{"formula": "InAlN2", "sg": "Pmc21", "xc": "DFT (PBE)", "electron effective mass m* [m0]": 0.19}
{"formula": "Pd2NiPtGe4", "sg": "No. 6", "case": "2:2 superlattice", "xc": "DFT (PBE)", "remark": "doubtful: it includes the strain energy of another functional's geometry", "enthalpy of formation [eV/atom]": -0.39}
{"formula": "TiSSe", "case": "two-dimensional crystal, bilayer, 0° twist, Se atop S", "xc": "PBE+D3(BJ)", "calculated energy band gap [eV]": 0.00}
{"formula": "CdHgS2", "sg": "Pmc21", "case": "1 + 1 superlattice", "xc": "DFT (PBEsol)", "orientationally averaged effective hole mass (harmonic average) [m0]": 0.132}
{"formula": "GaS", "case": "two-dimensional crystal", "xc": "PBE+D3(BJ)", "calculated energy band gap [eV]": 2.55}
{"formula": "SnPbSi2Ge4", "sg": "No. 156", "case": "1:1 superlattice", "xc": "GFN1-xTB (tight binding)", "atomic volume [Å3/atom]": 26.9}
{"formula": "HfTiTa2N4", "sg": "No. 10", "xc": "RPBE", "calculated energy band gap [eV]": 0.00}
{"formula": "PtClBr", "case": "sheet", "xc": "r2SCAN+rVV10", "mean density of states in a window of roughly ±0.2 eV centred on EF [states/eV per atom]": 2.096}